Computed values

SnZrMgO4 [P2_1/c, no. 14] | r2SCAN+rVV10 | V/N: 12.9 Å3/atom
tetragonal CsN3 [I4/mcm], (100) surface | DFT-r2SCAN | surface energy σ: 0.17 J/m^2
Re2Mo6WC9 [P321, no. 150] | DFT-r2SCAN | modulus of rigidity (G): 287.3 GPa | tensile modulus: 692 GPa
NaFe5O8 [P4332] | r2SCAN+U | modulus of rigidity (G): 75 GPa | tensile modulus: 198 GPa
HfTa2Co9 [P-3m1], (10-11) surface | DFT-r2SCAN | WF: 4.38 eV
GaCo2F7 [P2_12_12, no. 18] | r2SCAN+U | heat of formation: -2.57 eV atom⁻¹
Ga2MgSiO6 [P-1, no. 2] | DFT-r2SCAN | D_calc: 4.67 g/cm³ | crystal binding energy relative to isolated atoms: 5.48 eV atom⁻¹
AsSe2 [P2_1, no. 4] | r2SCAN+rVV10 | modulus of rigidity (G): 11 GPa | tensile modulus: 28 GPa
MoZn3O5 [P6_3/mmc, no. 194] | DFT-r2SCAN | magnetic moment per atom: 0.00 μB per atom
Cr2BaS5 [Fd-3m, no. 227] | DFT-r2SCAN | heat of formation: -1.06 eV atom⁻¹
Mn4V4C [P4/mmm, no. 123], double counting: fixed, bands: r2scan, kelvin: 600 | r2SCAN+DMFT at 600 K with a fixed double counting, paramagnetic | band gap of the paramagnetic state from DMFT: 0.0 eV | DMFT mass enhancement: 1.35 | DMFT electronic specific heat coefficient per formula unit: 20.8 mJ/(mol K²) | largest long-lived local moment along one axis in paramagnetic DMFT: 0.34 Bohr magnetons | maximum root-mean-square z component of the instantaneous local moment in DMFT: 1.92 Bohr magnetons
Mo13Ti3 [Amm2, no. 38], (010) surface plane | DFT-r2SCAN | surface energy σ: 2.88 J/m^2
zinc thiogallate (ZnGa2S4) [I-42d, no. 122] | DFT-r2SCAN | bulk modulus K: 54 GPa
RuMnMg2N4 [C222_1, no. 20] | DFT-r2SCAN | magnetic moment per atom: 0.00 μB per atom
Sc4MgPbK6S12 [P2/m, no. 10], start: r²SCAN | derived from DFT (r2SCAN) | Eg (r2SCAN starting point of G0W0): 0.80 eV
NiMnTi2N4 [P4/mmm] | DFT-r2SCAN | heat of formation: -1.06 eV atom⁻¹